Q: What does r2SCAN molecular dynamics give for one impact of a neutral 50 eV Ar atom on reconstructed F-terminated a-SiO₂ surface (incident along the normal, on a line that passes 0.81 Å from F at the top and 1.47 Å from Si 1.3 Å below the top, slab at 0 K) (remark: the total energy wasn't well conserved; one trajectory, not a mean; a learned potential made the glass)?
A: The largest recoil energy imparted to any one oxygen atom of the target is 4.05 eV, the largest recoil energy imparted to any one silicon atom of the target is 5.87 eV and the largest recoil energy imparted to any one fluorine atom of the target is 14.10 eV.

Task: estimate the RPBE//rev-vdW-DF2 result for CCHCHC* dissociation into CHCHC* and C* on Pt(111) (remark: not checked against measurements).
Answer: reaction energy at infinite separation of the adsorbed species 0.54 eV

Q: What does r2SCAN give for cubic BN (F-43m) containing 2.7×10²¹ cm⁻³ substitutional S on N sites (3.12% site fraction) (periodic array of neutral dopants, at the undoped r2SCAN lattice, no spin-orbit coupling) (remark: not checked against measurements)?
A: The E_F − E_CBM of the pure host at equal electron concentration with a homogeneous compensating background charge is 0.743 eV.

Q: What does harmonic transition-state theory on rev-vdW-DF2 give for the reaction ZrCp2Cl2* + AlI2* → ZrCp2Cl* + AlClI2* on Al-terminated D023-ZrAl3(110) (remark: this method missed its lab check on barriers)?
A: The log10 k_b (s⁻¹ per site, unit coverages) at 300 °C is 9.0.

Task: estimate the r2SCAN result for interstitial P in zinc-blende InP in F-43m (charge +1, Cs symmetry, local vibrational mode: the 5th highest of 7 found about its light atoms, mostly of atoms other than the defect's P, in a phonon gap).
Answer: mode KE fraction on P at 2.23 Å from the defect P (maximum over 2 such atoms) 0.39, mode KE fraction on a P neighbor at 2.23 Å from the defect P (lower value of 2 such neighbors) 0.38, fractional contribution of a nearby indium atom to the kinetic energy of the mode (greater of 2 such contributions) 0.03, fraction of the mode's kinetic energy on a nearby In atom (smaller contribution of 2 such atoms) 0.03 and fractional contribution to the mode kinetic energy from a P atom in the neighbourhood of the defect 0.03

Task: estimate the r2SCAN result for Si GB diffusion, Σ5 (001) twist boundary in fcc Rh (remark: this method missed its lab check).
Answer: migration energy of the Si–vacancy pair on Rh sites along [310] 0.65 eV, migration energy of the Si–vacancy pair on Rh sites along [-130] 0.64 eV, E_m of the Si interstitial/interstitialcy along [310] 1.54 eV and E_m of the Si interstitial/interstitialcy along [-130] 1.58 eV

Q: What does rev-vdW-DF2 give for the reaction Al(CH₃)₃Cl* + NiCl* → Al(CH₃)₂Cl* + Ni(CH₃)Cl* on the Al-terminated NiAl(100) surface (remark: this method puts whole depositions too far uphill; a bond is so stretched that an adsorbate may be little more than its pieces)?
A: The reaction energy at infinite separation of the adsorbed species is -0.64 eV.

Q: What does r2SCAN give for Al(Ga)-Mg(Ga) in GaN (charge -1)?
A: The Bader partial charge q on one nitrogen atom lying 1.1 Å from the defect center is -1.93 e, the average Bader charge of 2 N atoms 2.5 Å from the defect center is -1.81 e, the average Bader charge of 2 N atoms 2.6 Å from the defect center is -1.72 e, the average Bader charge of 2 Ga atoms 2.7 Å from the defect center is 1.60 e, the Bader partial charge q on one nitrogen atom lying 3.3 Å from the defect center is -1.80 e and the Bader partial charge q on one nitrogen atom lying 3.5 Å from the defect center is -1.72 e.

Q: What does HSE06 on r2SCAN geometries give for an O atom (bonded to 1 In, 1 Ga and 2 Zn; 3.47 Å from the defect) (the higher in coupling of 2 such) at an O vacancy with one H 3.6 Å away (charge -1; as H on metal; the missing O was bonded to 4 Zn; the metals nearest to the vacant site are Zn at 1.6 Å, In at 1.6 Å, Zn at 1.9 Å, Zn at 3.3 Å and Zn at 3.5 Å) in amorphous In-Ga-Zn oxide (In:Ga:Zn = 1:3:6) (remark: such values missed their lab check; a learned potential made the glass; metals trap two of the electrons, and in HSE06 such forms are almost never as stable as charge +1; the sign means little, as η is near 1)?
A: The ¹⁷O quadrupole coupling C_Q (eQV_zz/h) is 3.16 MHz.

Task: estimate the HSE06 result for the point defect Lu(Hf) in polar orthorhombic HfO₂ in Pca2₁ (charge 0, spin 1/2, about C1 symmetry, nucleus: Lu with 7 O at 2.13 to 2.43 Å, part of the defect, 4.66 Å from the atom with the most spin) (remark: a lower, rearranged state exists; the defect's images may have set the spin's place; the electron may be partly the host's own; the isotropic part lacks core polarization).
Answer: principal ¹⁷⁵Lu hyperfine coupling smallest in magnitude -10.4 MHz, principal ¹⁷⁵Lu hyperfine value (middle in size) -11.2 MHz and principal ¹⁷⁵Lu hyperfine value (largest in size) 16.3 MHz

Task: estimate the r2SCAN+rVV10 result for the etch step *Ti + *OH + HCl(g) → *Ti-Cl + H2O(g) (HCl turning OH into H2O) on hydroxylated anatase TiO₂ (001) surface, 4.7 terminal OH nm⁻² (1.28 nm² cell) (remark: not checked against measurements; a better way to the gas may need less).
Answer: ΔE_des of the gaseous product 1.64 eV

Task: estimate the r2SCAN result for amorphous Ta₄N with one Ta atom replaced by Be (mean over sites) (remark: not checked against measurements; a learned potential made the glass; sites were chosen for an easy hop of the host's atom).
Answer: vacancy-mediated migration barrier into an adjacent Ta vacancy 0.72 eV